| compound | symmetry | theory | wavelength of the reflectance dip [nm] | reflectivity at the dip wavelength [%] |
|---|---|---|---|---|
| cubic Mn₂SiTi | Fm3̄m | r2SCAN | 480 | 51 |
| Y2PtTe | R-3m | r2SCAN+rVV10 | 560 | 20 |
| orthorhombic N₅NbSc₄ | Immm | r2SCAN | 480 | 14 |
| Ca4PtAu2 | R-3m | r2SCAN | 500 | 23 |